First-principles data

| crystal | space group | case | method | remark | result |
|---|---|---|---|---|---|
| TaCrBa2O6 | P63/mmc | - | r2SCAN+U | without scattering by spins | a-axis lattice thermal conductivity κ_lat at 300 K (r2SCAN+U, phonon BTE) 5.94 W/mK; κ_lat,b (300 K, BTE, r²SCAN+U) 5.94 W/mK; c-axis lattice thermal conductivity at 300 K from the Boltzmann transport equation with r2SCAN+U 5.49 W/mK; lattice thermal conductivity along the most conductive direction at 300 K (BTE, r2SCAN+U) 5.94 W/mK; average lattice thermal conductivity of the isotopically pure crystal at 300 K (BTE, r2SCAN+U) 5.86 W/mK |
| AlZnNa | Imma | - | r2SCAN | - | mean Al 2p3/2 core-level shift due to screening -0.08 eV |
| SnV3 | Pm-3n | (111) slab | r2SCAN | - | surface energy 2.12 J m-2 |
| Hf5Sc | P-62m | (30-32) slab | r2SCAN | - | vacuum work function 3.57 eV |